MgTa2O6 (space group P42/mnm) by LDA (remark: doubtful: it includes the strain energy of another functional's geometry) → formation enthalpy -3.25 eV atom⁻¹
Al$_3$In$_2$As$_4$Sb (space group R3m) by PBEsol+D3 (remark: doubtful: it includes the strain energy of another functional's geometry) → formation enthalpy -0.26 eV atom⁻¹
zinc diselenite (ZnSe$_2$O$_5$) (space group Pbcn) by PBE (remark: doubtful: it includes the strain energy of another functional's geometry) → formation enthalpy -0.93 eV atom⁻¹; vs experimental value: formation enthalpy = -888.3 kJ/mol (298 K, approximate, derived from dissolution enthalpy, acid solution calorimetry)
MgGeSi$_2$N$_4$ (space group I$\bar{4}$) by LDA → formation enthalpy -0.94 eV atom⁻¹
Al$_2$CS (space group P3m1) by PET-OMAD-S (machine-learned potential) → formation enthalpy -0.45 eV atom⁻¹
TaP2 (space group C2/m) by SevenNet-0 (machine-learned potential) → formation enthalpy -0.67 eV atom⁻¹
CoWSi$_4$ (space group P4/mmm) by SevenNet-l3i5 (machine-learned potential) → formation enthalpy -0.28 eV atom⁻¹
GaIn$_3$Te$_4$ (space group Pm) by LDA (remark: doubtful: it includes the strain energy of another functional's geometry) → formation enthalpy -0.27 eV atom⁻¹
InCdAlO$_4$ (space group R3m) by PBE → formation enthalpy -1.85 eV atom⁻¹
Cs$_2$GeSnBr$_2$Cl$_4$ (space group I4/mmm) by PBEsol → formation enthalpy -1.41 eV atom⁻¹
WSe3 (space group Pm-3m) by PBE → formation enthalpy 0.20 eV atom⁻¹
A15 triniobium germanide (space group Pm$\bar{3}$n) by r2SCAN → formation enthalpy -0.33 eV atom⁻¹
BiSrS$_2$F (space group P4/nmm) by PBEsol+D3(BJ) → formation enthalpy -2.02 eV atom⁻¹
ReMoW$_2$S$_8$ (space group P3m1) by LDA (remark: doubtful: it includes the strain energy of another functional's geometry) → formation enthalpy -0.88 eV atom⁻¹
SrPbSbI (space group R3m) by rev-vdW-DF2 → formation enthalpy -1.04 eV atom⁻¹
TiSi$_3$O$_8$ (space group C2/m) by PBE → formation enthalpy -2.67 eV atom⁻¹
Cu3Au-type Ni$_3$Pt by r2SCAN (remark: doubtful: it includes the strain energy of another functional's geometry) → formation enthalpy -0.09 eV atom⁻¹
NiCo (space group P4/nmm) by PET-OMat-S (machine-learned potential) → formation enthalpy 0.00 eV atom⁻¹
Pb2Sn2S3Se (space group Pm) by rev-vdW-DF2 (remark: doubtful: it includes the strain energy of another functional's geometry) → formation enthalpy -0.58 eV atom⁻¹
PbHfSr$_2$O$_6$ (space group Fm$\bar{3}$m) by PBEsol → formation enthalpy -2.54 eV atom⁻¹
NbTaN$_2$ (space group P$\bar{6}$) by PET-OMAD-S (machine-learned potential) → formation enthalpy -1.31 eV atom⁻¹
BST 50/50 (BaSrTi$_2$O$_6$) (space group Fm$\bar{3}$m) by PW91 → formation enthalpy -3.40 eV atom⁻¹
VFeRu$_2$ (space group Fm$\bar{3}$m) by PBE → formation enthalpy -0.08 eV atom⁻¹
W$_2$NbSi$_6$ (space group C2/m) by PET-MAD-S 1.6 (machine-learned potential) → formation enthalpy -0.36 eV atom⁻¹